r²SCAN with HSE06 band edges gives Pm on Sr's site in Sr3MoO6 (P21/c) (site 2a at 0 0 0) (remark: further charges may be stable; 4f levels left out) an E(+/0) - E_VBM of 3.05 eV and an E_CBM - E(+/0) of 0.65 eV.
r²SCAN with HSE06 band edges gives S on the Al site (S(Al)) in CaAl4S7 (#31) (Wyckoff site 4b, x = 0.12, y = 0.65, z = 0.22) (remark: further charges may be stable) an E(+/0) - E_VBM of 1.56 eV, an E_CBM - E(+/0) of 2.96 eV, an E(0/-) - E_VBM of 1.70 eV, an E_CBM - E(0/-) of 2.82 eV, an E(-/3-) - E_VBM of 3.14 eV and an E_CBM - E(-/3-) of 1.38 eV.
r²SCAN with HSE06 band edges predicts that interstitial Mg in rutile MgF2 (P42/mnm) (remark: further charges may be stable) has a full width at half maximum of the emission band at 300 K for hole capture at charge 0 of 0.88 eV.
HSE06 hybrid DFT predicts that a N–C defect pair (N(O)–C(Si)) in α-quartz SiO2 (#154) (remark: C_Si–N_O(+2) has rearranged away from the named sites) has an E_bind for (C(Si)-N(O)) (q = +2) formed from C(Si) (q = +1) + N(O) (q = +1) (positive = bound) of 1.75 eV.